Hf6BGe2 [P31m], neutral Hf vacancy (14-fold site), 27-atom cell | r2SCAN+SOC | density of states within about 0.4 eV of the Fermi energy 0.663 states/eV per atom
La3AlS6 [R3] | PET-MAD-S 1.6 (machine-learned potential) | formation enthalpy -2.1 eV atom⁻¹
Fe2 O7 P1 V1, slab cut parallel to the (010) plane, ~8 Å thick ({11-20} of the parent hexagonal lattice), outermost O replaced by Se | DFT-HSE06 | magnetization M 0.7 μ_B/atom
rhombohedral H1 La1 O1 [R-3m, No. 166], neutral La-site vacancy (V<sub>La</sub>), 24-atom supercell | MVS | M<sub>tot</sub> per cell 1.002 μ_B | maximum atom-resolved spin moment 0.048 μ_B
orthorhombic Ni1 Pt1 Si3 V1 [I2<sub>1</sub>2<sub>1</sub>2<sub>1</sub>, No. 24] | DFT-PBEsol | magnetization M 0.1 μ_B/atom
tetragonal Mg3 Sn1 Zn2 [P4/mmm, No. 123], neutral Zn-site vacancy (V<sub>Zn</sub>), 54-atom supercell | BLYP (remark: doubtful) | density of states within about 0.4 eV of the Fermi energy 0.338 states/eV per atom
orthorhombic ordered In<sub>0.5</sub>Al<sub>0.5</sub>S [Pnma, No. 62], neutral Al-site vacancy (V<sub>Al</sub>), 32-atom supercell, elemental reference states | MACE-MPA-0 (machine-learned potential) (remark: doubtful: it includes the strain energy of another functional's geometry) | defect formation enthalpy ΔH<sub>f</sub> 1.5 eV
MgNi2Sb [Fm-3m], (110) surface, 4.3 Å film | DFT (LDA) (remark: doubtful: it includes the strain energy of another functional's geometry) | specific surface energy 1.0 J/m^2